Compound	Space group	System	Method	Result
CuNb(PO₄)₂	P2₁/m	-	r²SCAN	bulk modulus 40 GPa
La₃AuAl₃	C2/m	-	r²SCAN	nearest neighbours (Al–Al) 2.64 Å; nearest neighbours (Au–Al) 2.69 Å; nearest neighbours (La–Al) 3.24 Å
Fe(SCN)₂	C2/m	-	r2SCAN+rVV10	hole mass (along a) 3.8 m_e; hole mass (along b) 19 m_e; hole mass (normal to the ab plane) 37 m_e
Mn2Co	C2/m	-	r²SCAN	shear modulus 65.8 GPa; Young's modulus 166 GPa; Poisson ratio 0.26; density 7.44 g/cm³; hydrostatic bulk modulus 115 GPa; universal anisotropy index 4.1
Sc₂W₄Si₅	Ibam	-	r²SCAN	mean Bader charge (Sc) 1.52 e; mean Bader charge (W) 0.06 e; mean Bader charge (Si) -0.65 e
Hg₂SnGeAs₄	I4̄	-	r2SCAN+rVV10	mean Bader charge (Hg) 0.13 e; mean Bader charge (Sn) 0.81 e; mean Bader charge (Ge) 0.53 e; mean Bader charge (As) -0.40 e
K₂Sm₂USe₆	C2/m	-	r2SCAN+rVV10	net moment without 4f moments 0.00 μB per formula unit
Y₅Zn₂Te₂	Cmce	-	r2SCAN+rVV10	electrons per atom (filled shells, Y 4d) 2.3; band centre from the Fermi level (filled shells, Y 4d) -1.91 eV; electrons per atom (filled shells, Zn 3d) 9.9; band centre from the Fermi level (filled shells, Zn 3d) -6.96 eV; electrons per atom (filled shells, Te 5s) 1.6; band centre from the Fermi level (filled shells, Te 5s) -12.58 eV
Hf₅Al₃N	P6₃/mcm	-	r²SCAN	unscreened plasma energy of free electrons 2.72 eV; least unscreened plasma energy over polarisations 2.06 eV; lowest plasmon 16.99 eV; plasmonic quality −ε1/ε2 at 633 nm 0.02; sunlight absorbed by an opaque piece 46 %; daylight through a 10 nm film 25 %
Pd₆AuSb₂	C2/m	121Sb Mössbauer resonance	r²SCAN	isomer shift against InSb (Sb) 0.92 mm/s; quadrupole coupling (Sb) -3.69 mm/s; field gradient Vzz (Sb) 8.42 ×10²¹ V/m²; field gradient's asymmetry (Sb) 0.16
YCrSbO₆	P3̄1c	-	r2SCAN+U	density 5.42 g/cm³
Na₂PbRhF₈	P2/m	-	r²SCAN	sizes of spin moments (with spin-orbit coupling, Rh) 0.56 μB; net spin moment (with spin-orbit coupling) 0.97 μB per formula unit